{"formula": "La3SbAs2", "sg": "P-3m1, #164", "xc": "r²SCAN+rVV10", "heat of formation [eV atom⁻¹]": -1.72}